DFT results

| Crystal | Space group | Case | Functional | Remark | Result | experiment |
|---|---|---|---|---|---|---|
| Sc5Si2Bi | Fmmm | Zn substituting for Si, 1 in 8 | r2SCAN+SOC | - | ΔE_sub 1.11 eV | - |
| (100) monoclinic Rh9Sc2La surface | C2/m, monoclinic | 4.2 Å slab | HSE | - | DOS within ~0.2 eV of EF 0.743 states/eV per atom | - |
| trigonal Sn4S3SeTe4 | P3m1, trigonal | neutral Te vacancy (site 1 of 4), 36 atoms per supercell | GAM | doubtful: the cells may differ in a second way, such as a distortion that only some of them made, so their differences needn't come from the stated change | DOS within ~0.4 eV of EF 0.247 states/eV per atom | - |
| (100) tetragonal AlGa2Zr surface | I-4m2, tetragonal | 7.7 Å slab | HSE | doubtful: it includes the strain energy of another functional's geometry | specific surface energy 1.69 J/m² | - |
| Gd2Ge2O7 | C2/m | (110) surface, 16.6 Å film | HSEsol | - | ionisation energy 7.44 eV | - |
| VWN2 | P3m1 | Ni substituting for V (site 3 of 3), 1 in 12 | HSE | - | ΔE_sub 3.63 eV | - |
| chalcopyrite ZnSiAs2 | I-42d | W substituting for Zn, 1 in 10 | HSE | - | lattice parameter a 5.628 angstrom; c 10.99 angstrom; average of the 4 shortest interatomic distances from the doping site 2.433 angstrom; volume change per atom 0.384 % | - |
| triclinic Ti7AgZn6O21 | P1, triclinic | middle pair | GGA-PBEsol | doubtful: the cell isn't fully relaxed | total spin magnetic moment of the cell 2 μB; max. atomic spin moment ms 0.578 μB; defect pairing energy (negative when pairing is favourable) -0.163 eV | - |
| Pt | - | - | r²SCAN | - | DOS within ~0.4 eV of EF 1.492 states/eV per atom; modulus of rigidity (Hill average) 53.54 GPa; VRH Young's modulus 150.8 GPa; single-crystal elastic constant C11 334.9 GPa; single-crystal elastic constant C12 243.2 GPa; single-crystal elastic constant C44 59.38 GPa | shear modulus = 61 GPa (polycrystal, 291 K, pure, cast), Young's modulus = 168 GPa (isotropic), C11 = 346.7 GPa (single crystal, 300 K), C12 = 250.7 GPa (fcc, 298 K), C44 = 76.5 GPa (single crystal, 300 K) |
| (100) tetragonal GaIn4AsSb4 surface | I-4m2, tetragonal | 6.7 Å slab | GGA-PBEsol | - | computed band gap 0.00 eV | - |
| trigonal InZnMoF6 | P312, trigonal | - | HSE | - | lattice parameter a 5.529 angstrom; c 6.009 angstrom; density 4.073 g/cc; avg. NN distance rNN 2.141 angstrom; shortest nearest-neighbor distance 2.057 angstrom | - |
| RbZnInAs2 | C2/m | (100) surface, 20.2 Å film | SG4 | - | ionisation energy 3.62 eV | - |
| rhombohedral AlGa2In4P7 | R3m, rhombohedral | Hg substituting for In (site 3 of 4), sublattice concentration 1/12 | r2SCAN+rVV10 | doubtful | computed width of the largest electronic gap close to EF 0.779 eV | - |
| tetragonal Pd14TiZr | P4/mmm, tetragonal | neutral Pd vacancy (site 4 of 5), 32-atom host supercell, chemical potentials taken from the elemental phases | GGA-PBEsol | - | E_form 1.67 eV | - |
| tetragonal ZrScTe | P4/nmm, tetragonal | Hf substituting for Sc, sublattice concentration 1/8 | PET-MAD-S 1.6 (machine-learned potential) | - | ΔE_sub 1.13 eV | - |
| orthorhombic SnHfS4 | Pmc2_1, orthorhombic | atomically thin sheet, 2 layers thick | rVV10 | - | ionisation energy 6.72 eV | - |